First-principles data

* tetragonal Ba2HfS4(001) on top of hexagonal K3As(0001): r2SCAN+rVV10 with HSE06 band edges VBO (film − the substrate) -1.63 eV, CBO (film − the substrate) -0.73 eV
* trigonal GeO2(10-10) on top of orthorhombic AlGaN2(100) [wurtzite (11-20)]: r2SCAN+rVV10 with HSE06 band edges VBO (film − the substrate) -1.20 eV, CBO (film − the substrate) -0.16 eV
* bcc Mo(110) on orthorhombic YF3(010): r2SCAN+rVV10 shortest nearest-neighbour distance across the interface 2.25 angstrom, interface dipole (ID) 0.98 eV
* crystalline MoTiN2 on amorphous HfO2 with 7 O/nm² between them: r2SCAN meta-GGA (remark: a learned potential made the glass; this method failed its lab check) effective work function (EWF) 5.541 eV
* Si(111) covered by ZrIr3: r2SCAN meta-GGA interface energy -0.36 J m-2
* Pm-3m NiAl(110) on Fm-3m YN(100): r2SCAN+rVV10 with HSE06 band edges (remark: this method failed a lab check: a barrier's change between two metals on one substrate) electron injection barrier -0.15 eV, hole injection barrier 1.22 eV
* Rh3Fe on a-Al2O3: r2SCAN meta-GGA (remark: a learned potential made the glass) work function of the separated electrode 4.727 eV, ideal work of separation with unrelaxed surfaces 1.412 J m-2
* VB2 on AlGaN2(000-1): r2SCAN meta-GGA interface energy 2.25 J m-2
* hexagonal InN(11-20) on top of zircon-type NbBO4(100): r2SCAN+rVV10 with HSE06 band edges VBO (film − the substrate) 2.06 eV, CBO (film − the substrate) -1.56 eV
* 6H-SiC(0001) covered by CoSi2: r2SCAN meta-GGA interface energy 1.68 J m-2
* cubic Si(100) on top of cubic Ge(100), lattice match 2: HSE06 hybrid DFT (remark: this method missed its lab check) CBO (film − the substrate) -0.38 eV; vs measured: the interface of Si with Ge: conduction band offset = 0.15 eV (in size, n-N isotype heterojunction, C-V intercept)
* In(101) on a Ti-terminated aluminium diboride-type TiB2(0001) substrate: r2SCAN+rVV10 work of separation W_sep 3.11 J m-2, work of adhesion (lesser of the work of separation and twice the metal surface energy) 1.03 J m-2, wetting angle 0 deg, interface spacing 2.33 angstrom
* crystalline Ta3WC4 on a-HfO2, with 4.5 O/nm² at the interface: r2SCAN meta-GGA (remark: a learned potential made the glass) work function of the separated electrode 6.804 eV
* orthorhombic Sr3P4(010) on tetragonal BaSe3(101): r2SCAN+rVV10 work of separation W_sep 0.85 J m-2, shortest nearest-neighbour distance across the interface 2.34 angstrom, interface dipole (ID) -0.45 eV
* AlN(0001) covered by RuO2: r2SCAN meta-GGA interface energy -3.13 J m-2
* InAs1−xPx (x = 0.3125)–InxAl1−xAs (x = 0.75) heterointerface grown on In0.8125Ga0.1875As(001): HSE06+SOC CBO (second layer − the first layer) 0.186 eV, VBO (first layer − the second layer) 0.018 eV, calculated band gap Eg of the first layer 0.610 eV, calculated band gap Eg of the second layer 0.814 eV
* Co(0001) on a rock salt-type NaF(110) substrate: r2SCAN+rVV10 (remark: this method failed a lab check: a work of adhesion's change between two substrates) work of separation W_sep 0.58 J m-2, work of adhesion (lesser of the work of separation and twice the metal surface energy) 0.58 J m-2, wetting angle 141 deg
* trigonal Ge2As2Te5(0001) on tetragonal ZrO2(101): r2SCAN+rVV10 work of separation W_sep 0.35 J m-2, shortest nearest-neighbour distance across the interface 3.03 angstrom, interface dipole (ID) -0.23 eV
* α2-Ti3Al(0001) on tetragonal InGaP2(100) [zincblende (110)]: r2SCAN+rVV10 (remark: this method failed a lab check: work of separation) work of separation W_sep 2.63 J m-2
* tetragonal TaAs(101) on cubic InSb(110): r2SCAN+rVV10 (remark: this method failed a lab check: work of separation) work of separation W_sep 1.52 J m-2
* Fm-3m ScSb(100) on P63/mmc MoTe2(0001): r2SCAN+rVV10 (remark: this method failed a lab check: work of separation) work of separation W_sep 0.33 J m-2
* D03 LaMg3(100) on α-Ga(001): r2SCAN+rVV10 work of separation W_sep 2.04 J m-2, shortest nearest-neighbour distance across the interface 2.80 angstrom, Φ(film) − Φ(substrate) -1.03 eV
* P63/mmc BaNiO3(10-10) on R-3c Fe2O3(01-12): r2SCAN+rVV10 with HSE06 band edges VBO (film − the substrate) -0.57 eV, CBO (film − the substrate) -0.82 eV
* substitutional Al on the Ge site at the TiGe2(010)/Ge(001) interface, 1.24×10¹⁴ cm⁻²: HSE06 hybrid DFT (remark: an idealized interface; the same calculation in r2SCAN failed its lab check) ΦBn 0.70 eV, Schottky barrier height for holes 0.05 eV